DFT results

- AgBaSF (space group P4/nmm, #129): r²SCAN+rVV10 shear modulus 29 GPa, elastic modulus (E) 74 GPa
- HfBa₂₆CO₂₆ (space group Fm3̄m, #225): r²SCAN0 theoretical density 6.20 g/cm³, energy relative to competing phases 60 meV/atom
- ZnTlB₅O₁₀ (space group P2₁/c, #14): HSE06 calculated minimum direct band gap 3.72 eV
- KBa₂NbO₆ (space group C2/c, #15): r2SCAN calculated minimum direct band gap 2.74 eV
- KBa₆Sr₈GdO₃₂ (space group P1, #1): r2SCAN atomic volume 15.4 Å^3/atom
- Ta₁₈N₂₉ (space group Amm2, #38): r2SCAN shear modulus 99 GPa, elastic modulus (E) 261 GPa
- Th₂CsTe₃ (space group P3̄m1, #164): PBEsol theoretical density 7.50 g/cm³, energy relative to competing phases 32 meV/atom, DOS at E_F 0.50 per eV per atom
- Ga₁₈In₁₇MnAs₃₅S (space group Pm, #6): r²SCAN+rVV10 compression modulus 66 GPa
- TaZrCN (space group P4/mmm, #123): r2SCAN theoretical density 10.68 g/cm³, energy relative to competing phases 88 meV/atom, cohesive energy per atom 7.74 eV/atom, DOS at E_F 0.32 per eV per atom
- Ge₆SiO₈ (space group F4̄3m, #216): r2SCAN atomic volume 16.1 Å^3/atom
- Ir₃Ni₁₃ (space group Amm2, #38): r2SCAN theoretical density 12.21 g/cm³, energy relative to competing phases 27 meV/atom, cohesive energy per atom 5.10 eV/atom, DOS at E_F 1.18 per eV per atom
- AuSr₁₆Tl₁₅Br₃₂Cl₁₆ (space group P2, #3): HSE06 calculated E_g 4.25 eV
- cubic SrVO3 (space group Pm-3m): HSE06 calculated minimum direct band gap 2.23 eV, theoretical density 5.48 g/cm³, energy relative to competing phases 45 meV/atom
- K₂Si₇As₆ (space group C2/m, #12): r²SCAN+rVV10 atomic volume 25.8 Å^3/atom
- Ba₁₂Br₅F₁₉ (space group P6̄2m, #189): r2SCAN ΔH_f -3.87 eV/atom
- Mn2SnO6 (space group P-31m): HSE06 calculated E_g 3.04 eV
- Cu₁₆PtTi₂₀P₂₄Te₈ (space group P3̄m1, #164): r2SCAN compression modulus 98 GPa
- HoSbO₄ (space group P1̄, #2): r²SCAN+rVV10, averaged at 300 K average effective mass of holes 10.95 m_0
- Ta₃SiC (space group Cmcm, #63): r2SCAN ΔH_f -0.68 eV/atom
- Sb2SBr4 (space group P1): r²SCAN+rVV10 ΔH_f -0.58 eV/atom
- NaHf2Ta2Al13Si (space group P4/nmm): r2SCAN net magnetic moment μ 0.00 μB/atom
- Bi₂SnIn₃Cu₃ (space group P3m1, #156): r2SCAN net magnetic moment μ 0.00 μB/atom
- TiGeSb(0 0 1) (space group P4/nmm, #129): the study of adsorption in HSE06+D4 (starting from r²SCAN's structures) ΔE_ads of Cl (HSE06-D4) -0.77 eV
- Bi₃Sn₆Cu₇ (space group R3̄m, #166): r²SCAN+rVV10 area-weighted mean surface energy from the Wulff construction 0.72 J m⁻², fraction of the Wulff shape covered by the predominant {hkl} family 39 %, flatness of the Wulff polyhedron 1.78, Wulff shape elongation 1, sphericity of the equilibrium crystal shape 0.89, E_form (5 nm NP) 0.167 eV/atom
- Y2MgTe4 (space group Fd-3m): DD-r²SCANH with spin-orbit coupling DD-r²SCANH direct–fundamental gap difference E_g,dir − E_g 0.00 eV
- Mn₃Bi₂YO₁₁ (space group Pn3̄, #201): r2SCAN theoretical density 7.59 g/cm³, energy relative to competing phases 14 meV/atom, cohesive energy per atom 4.98 eV/atom, DOS at E_F 0.15 per eV per atom
- Ba5As3 (space group P63/mcm): r²SCAN+rVV10 ΔH_f -1.29 eV/atom
- Pd2ThS4 (space group I41/a): r²SCAN+rVV10 net magnetic moment μ 0.00 μB/atom
- W₇Ta₁₇Ti₈(1 0 0) (space group Fm3̄m, #225): r2SCAN γ_surf 2.44 J m⁻²
- Be₂Si₂C₃ (space group P4̄m2, #115): r2SCAN ΔH_f -0.26 eV/atom
- CdHg₂MgS₄ (space group I4̄2m, #121): r²SCAN+rVV10 Wulff shape elongation 1, flatness of the Wulff polyhedron 1.48, fraction of the Wulff shape covered by the predominant {hkl} family 38 %, area-weighted mean surface energy from the Wulff construction 0.47 J m⁻², E_form (5 nm NP) -0.602 eV/atom, sphericity of the equilibrium crystal shape 0.88
- Ta₃BiO₉ (space group Pnma, #62): r2SCAN energy gain upon hole self-trapping 0.58 eV, depth of the in-gap state of the self-trapped hole 1.64 eV